r2SCAN+U run on K5Cu3O4 (P21) finished: shear modulus = 10 GPa, Young's modulus = 27 GPa
r²SCAN run on Ca2Pd6C (Fm-3m) finished: shear modulus = 42 GPa, Young's modulus = 114 GPa